Simulation summary

r2SCAN gives Ta2Al3 in C2/m a density of states within about 0.4 eV of the Fermi level of 0.391 states/eV per atom.
PBEsol predicts that Ru2 Ta5 V5 in No. 47 (superlattice with a 1 + 1 repeat) has a density of states within about 0.4 eV of the Fermi level of 0.934 states/eV per atom, a shear modulus (Hill average) of 77.69 GPa, a Young's modulus (Hill average) of 208.9 GPa, a Poisson's ratio (Hill average) of 0.344, a longitudinal speed of sound in a polycrystal of 5.097 km/s and a transverse speed of sound in a polycrystal of 2.483 km/s.
PBEsol gives Ag1 Hf2 Hg1 Ni8 in No. 31 (superlattice with a 2 + 2 repeat) a density of states within about 0.4 eV of the Fermi level of 0.721 states/eV per atom.
HSE06 predicts that Mg2SnSiN4 in Pm (2 + 2 superlattice) has a mean distance from Sn to its 4 nearest neighbours of 2.036 Å and a mean distance from Si to its 4 nearest neighbours of 1.808 Å.
HSE06 predicts that ZrTiTa2V4Ge4 in Pmm2 (1 + 1 superlattice) (remark: doubtful: it includes the strain energy of another functional's geometry) has a formation energy of -0.65 eV/atom.
r2SCAN predicts that MoFePt2 in P4/mmm has a formation energy of -0.33 eV/atom.
MACE-MPA-0 (machine-learned potential) gives I1 O2 Sr1 Y1 in No. 107 a formation energy of -2.89 eV/atom.
PBEsol gives Al1 Fe2 Ga1 Mn4 in No. 47 (superlattice with a 2 + 2 repeat) a volume of 11.6 Å³/atom.
r2SCAN predicts that Ba2 Cd1 in No. 139 has a formation energy of -0.27 eV/atom.
Measurements on Sn (I41/amd) find a shear modulus of 21 GPa. Measurements on Sn (tetragonal, I41/amd) find a Young's modulus of 49.9 GPa. r2SCAN gives bct Sn in I4/mmm a density of states within about 0.4 eV of the Fermi level of 0.523 states/eV per atom, a shear modulus (Hill average) of 10.88 GPa, a Young's modulus (Hill average) of 30.47 GPa, an elastic constant C11 of 58.32 GPa, an elastic constant C12 of 42.41 GPa and an elastic constant C13 of 48.69 GPa.
PBEsol predicts that Cu2AlGaO4 in P2/m (1 + 1 superlattice) has a shear modulus (Hill average) of 71.96 GPa, a Young's modulus (Hill average) of 189.8 GPa, a Poisson's ratio (Hill average) of 0.319, a longitudinal speed of sound in a polycrystal of 6.865 km/s, a transverse speed of sound in a polycrystal of 3.540 km/s and an elastic Debye temperature of 540.6 K.
r2SCAN gives Au2 La1 O4 Y1 in No. 164 (superlattice with a 1 + 1 repeat) a formation energy of -2.43 eV/atom.